At the PET-OMat-S+D3(BJ) (machine-learned potential) level, ordered Ge0.5Si0.5O2 (Fmmm) shows a volume of 19.6 Å³/atom.
According to PET-MAD-S 1.6+D3(BJ) (machine-learned potential), BaAgTeF (P4/nmm) has a volume of 24.5 Å³/atom.
At the GFN1-xTB (tight binding) level, ordered Ga0.4Al0.6As (I-4m2) ((001)-plane biaxial strain: +1.6%) shows an energy relative to the unstrained cell of 2.687 meV/atom and a mean in-plane stress, positive in tension of 1.158 GPa.
At the LDA level, WTiO4 (Cmmm) (under uniaxial strain of +2.25% in the [001] direction) shows a lattice constant a of 6.529 Å, a lattice constant b of 6.739 Å, a lattice constant c of 2.878 Å, a density of 7.754 g/cm³, a mean distance to the nearest neighbour of 1.954 Å and a shortest distance from W to its first shell of neighbours of 1.940 Å.
At the LAK level, PbSi2N4 (I-42d) shows a calculated band gap of 1.29 eV.
According to revTPSS, ordered Ge0.75Si0.25O2 (P2/m) has a hole mass (harmonic mean over directions) of 1.282 m_e.
At the GGA-PBEsol level, spinel CdIn2S4 shows an energy of formation of -0.63 eV/atom.
According to r²SCAN, InGaPSb (R3m) has an elastic constant C33 of 125.5 GPa, an elastic constant C44 of 29.11 GPa, a Poisson's ratio (Hill average) of 0.260, a Vickers hardness (empirical estimate) of 5.192 GPa, a longitudinal speed of sound in a polycrystal of 4.543 km/s and a transverse speed of sound in a polycrystal of 2.586 km/s.